| Crystal | Space group | Case | Functional | Result |
|---|---|---|---|---|
| beta-germanium nitride | - | +2.4% axial strain in the [0001] direction | PET-OMat-S+D3(BJ) (machine-learned potential) | energy relative to the unstrained cell 7.909 meV/atom; uniaxial stress, positive in tension 8.269 GPa |
| AgCuAl2 | P4mm | -3% uniaxial strain along [100] | EAM (force field) | energy relative to the unstrained cell 4.792 meV/atom; uniaxial stress, positive in tension -3.404 GPa |
| rhombohedral ordered Sn0.2Si0.3Ge0.5 | R3m, no. 160 | +0.75% axial strain in the [0001] direction | GFN1-xTB (tight binding) | energy relative to the unstrained cell 0.469 meV/atom; uniaxial stress, positive in tension 0.773 GPa |
| orthorhombic intermetallic MnFeNi2 | Pmmm, no. 47 | under biaxial strain of +0.75% in the (010) plane | MACE-MPA-0 (machine-learned potential) | energy relative to the unstrained cell 0.813 meV/atom; mean in-plane stress, positive in tension 1.456 GPa |